{"formula": "Si(OMe)4 adsorbed on α-cristobalite SiO2(101) with 4.9 single silanols per nm²", "case": "coverage 0.61 per nm², intact", "xc": "RPBE-D3//r2SCAN+rVV10", "remark": "the same calculation in r2SCAN+rVV10 missed its lab check", "adsorption energy E_ads (negative = exothermic) [eV]": -0.88}